PBE0-D3(BJ)//ωB97X-D3(BJ) run on the product complex of the gas-phase reaction Hf(CH3)2Cp2 + Si(O)(OSiH3)3 → Hf(CH2)(CH3)Cp2 + Si(OH)(OSiH3)3, doublet; second reactant: a molecular model of a non-bridging oxygen, which is an Si-O radical; surface modeled: silica (remark: not checked against measurements) finished: ΔH(298 K) relative to separated reactants = -142.0 kJ mol⁻¹
PBE0-D3(BJ)//ωB97X-D3(BJ) run on precursor complex in the gas-phase ligand metathesis of PtCl2(CO)2 with BH3 giving PtHCl(CO)2 and BH2Cl, singlet (remark: not checked against measurements) finished: ΔH(298 K) relative to separated reactants = -44.0 kJ mol⁻¹
PBE0-D3(BJ)//ωB97X-D3(BJ) run on product complex of the gas-phase reaction Si(CH3)2(N(CH3)2)2 + Si(OH)(NH2)3 → Si(CH3)2(N(CH3)2)(OSi(NH2)3) + HN(CH3)2, singlet; second reactant: a molecular model of a silanol on nitride; surface modeled: silicon nitride (remark: not checked against measurements) finished: ΔH(298 K) relative to separated reactants = -99.1 kJ mol⁻¹
PBE0-D3(BJ)//ωB97X-D3(BJ) run on reactant complex of the gas-phase ligand exchange MoH2Cp2 + Al(CH3)2Cl → MoHCp2Cl + AlH(CH3)2, singlet (remark: not checked against measurements) finished: ΔH(298 K) relative to separated reactants = -90.3 kJ mol⁻¹